Calculated properties

A (010) slab of BeSeTe<sub>3</sub>Zn<sub>3</sub> (#8) (10.3-Å-thick slab) was studied in DFT-HSE06, where its electron affinity equals 3.11 eV.
A (001) slab of F<sub>6</sub>MoNa (#225) (4.2-Å-thick slab) was studied in DFT-HSE06 (remark: doubtful: this k-mesh is coarse for a metal), where its electron affinity equals 5.00 eV.
Within DFT-HSE06, BrFe<sub>5</sub>O<sub>8</sub> (#25) (distant dopant pair) (remark: doubtful: the run may have ended in a false, metastable or unconverged electronic or spin state) is found to have a density of states within about 0.4 eV of the Fermi level of 0.026 states/eV per atom, a spin polarisation near the Fermi level of -58.64 % and a net spin moment of the cell of 34 μB.
Within DFT-r2SCAN, a neutral Cu vacancy (site 2 of 3) in ZrCu9Zn2 (C2/m) (36-atom cell) is found to have a mean outward shift of the defect site's first shell of neighbours of -0.151 Å and a largest shift of a host atom of 0.243 Å.
Within PET-OMat-S (machine-learned potential), a (11-20) slab of Ag<sub>2</sub>Cu<sub>7</sub> (#162) (4.6-Å-thick slab) is found to have a surface energy of 1.28 J/m².
Within PBEsol+D3(BJ), a (100) slab of Al<sub>2</sub>BaS<sub>4</sub> (#97) (7.7-Å-thick slab) is found to have an ionization potential of 6.24 eV.
Within SevenNet-0 (machine-learned potential), ScInGaAlO6 (R3) is found to have a transverse speed of sound in a polycrystal of 3.656 km/s and an elastic Debye temperature of 550.1 K.
Au substituting for Ir in MgScIrNi (F-43m) (1 in 8) was studied in PET-OMat-S (machine-learned potential), where its substitution energy equals 0.12 eV.
Within HLE17, Bi<sub>2</sub>LaSb<sub>2</sub> (#63) is found to have a density of states within about 0.2 eV of the Fermi level of 0.598 states/eV per atom.
Within DFT-PBEsol, AgAl<sub>2</sub>Ni (#123) is found to have a density of states within about 0.4 eV of the Fermi level of 0.272 states/eV per atom.
A neutral Si interstitial in Ge3Si3N8 (P-6) (28-atom cell, from the pure elements) was studied in optB88-vdW (remark: doubtful: it includes the strain energy of another functional's geometry), where its formation energy equals 2.48 eV.
A freestanding sheet of Hf<sub>2</sub>Se<sub>8</sub>TiZr (#12) (1 ML) was studied in rVV10, where its formation energy equals -1.12 eV per atom.